Calculated properties

Q: What does DFT (LDA) give for GaAlB2N4 in Amm2, orthorhombic (uniaxial [100] strain of -1%)?
A: The electron effective mass m* is 0.48 m_e.

Q: What does DFT-PBE give for MgZr2O5 in Cmcm, orthorhombic (biaxially strained by +1.5% in the (001) plane)?
A: The electron effective mass m* is 1.69 m_e.

Task: estimate the DFT-PBEsol result for GeSiO4 in P21/c, monoclinic.
Answer: electron effective mass m* 0.35 m_e

Q: What does DFT (LDA) give for potassium hydrogen fluoride (KHF2) in I4/mcm, tetragonal?
A: The electron effective mass m* is 0.55 m_e.

Q: What does DFT-PBEsol give for NaCrSe2 in R-3m (+1.5% uniaxial strain along [1-100]) (remark: doubtful)?
A: The electron effective mass m* is 0.39 m_e.

Q: What does PBE+D3(BJ) give for cristobalite-type BPO4 in I-4 (-0.5% uniaxial strain along [100])?
A: The electron effective mass m* is 1.36 m_e.

Task: estimate the DFT-PBEsol result for Rb2CuSbCl6 in Fm-3m, cubic.
Answer: electron effective mass m* 0.36 m_e

Q: What does RPBE+D3 give for SnGeSi2O8 in Cmmm, orthorhombic (+1.6% (001) biaxial strain, out-of-plane dimension fixed)?
A: The electron effective mass m* is 0.27 m_e.